Within r2SCAN, La₃As₅O₁₂ (I4̄3m) is found to have a formation energy per atom of -2.26 eV per atom.
FePaTcO6 (P-31c) was studied in r²SCAN+U, where its formation energy per atom equals -2.45 eV per atom.
Ir₂Ta (Cmmm) was studied in r2SCAN, where its formation energy per atom equals -0.72 eV per atom.
BaMnPuO6 (P-31c) was studied in r²SCAN+U, where its formation energy per atom equals -2.54 eV per atom.
SnAlPo (R3̄m) was studied in r²SCAN+rVV10, where its formation energy per atom equals -0.13 eV per atom.
Ga₁₂AgY₄ (Im3̄m) was studied in r2SCAN, where its formation energy per atom equals -0.54 eV per atom.
Within r2SCAN, GaCu₂ (Pnma) is found to have a formation energy per atom of -0.09 eV per atom.
Within r2SCAN, Zn₁₁CuTi (C2/m) is found to have a formation energy per atom of -0.09 eV per atom.
Within r2SCAN, PdMoHf₄ (P4/mmm) is found to have a formation energy per atom of -0.21 eV per atom.
Within r²SCAN+rVV10, BiTlFr₂I₆ (Fm3̄m) is found to have a formation energy per atom of -1.05 eV per atom.
Within r2SCAN, ReHo₂B₆ (Pbam) is found to have a formation energy per atom of -0.72 eV per atom.
Within r2SCAN, Li2NdReN4 (Pmn21) is found to have a formation energy per atom of -0.93 eV per atom.
PdRbH₃ (P6₃/mmc) was studied in r2SCAN, where its formation energy per atom equals -0.23 eV per atom.
Ni(UO2)2(PO4)2·12H2O (P-1) was studied in r²SCAN+U+rVV10, where its formation energy per atom equals -1.64 eV per atom.
Hf3Si2 (P4/mbm) was studied in r2SCAN, where its formation energy per atom equals -0.84 eV per atom.
Ce2PH2I (P-3m1) was studied in r2SCAN, where its formation energy per atom equals -1.28 eV per atom.
Within r²SCAN+U, In₂CeTlI₆ (R3) is found to have a formation energy per atom of -1.03 eV per atom.
ScYSi₂ (Amm2) was studied in r2SCAN, where its formation energy per atom equals -0.85 eV per atom.
Within r2SCAN, La2GeS5 (Pbam) is found to have a formation energy per atom of -1.65 eV per atom.
Pt₁₀YCa (Pmmm) was studied in r2SCAN, where its formation energy per atom equals -0.67 eV per atom.
Within r2SCAN, RuCrLaP₂ (I4̄m2) is found to have a formation energy per atom of -1.05 eV per atom.
Within r²SCAN+U+rVV10, CoNiRbCl₆ (P312) is found to have a formation energy per atom of -1.15 eV per atom.
Within r2SCAN, Sn₂Ti₄CO (P3̄m1) is found to have a formation energy per atom of -1.09 eV per atom.
Co₃Hf₂Mg (P4/mmm) was studied in r2SCAN, where its formation energy per atom equals -0.23 eV per atom.
FrCuBr2 (P42/m) was studied in r²SCAN+rVV10, where its formation energy per atom equals -1.11 eV per atom.
Within r2SCAN, SrOHAt (Pnma) is found to have a formation energy per atom of -1.94 eV per atom.
Sn₆TeSe₅ (C2/m) was studied in r²SCAN+rVV10, where its formation energy per atom equals -0.40 eV per atom.
Within r2SCAN, Rh₁₉Sr₅P₁₂ (P6̄2m) is found to have a formation energy per atom of -0.96 eV per atom.
Within r2SCAN, ZrPt4 (Imma) is found to have a formation energy per atom of -0.86 eV per atom.
Al₉Ir₃Y₂ (C2/c) was studied in r2SCAN, where its formation energy per atom equals -0.94 eV per atom.
Within r2SCAN, Ba3Zn3In2 (Cmcm) is found to have a formation energy per atom of -0.35 eV per atom.
Within r2SCAN, Sn₃FeZr₅ (P6₃/mcm) is found to have a formation energy per atom of -0.54 eV per atom.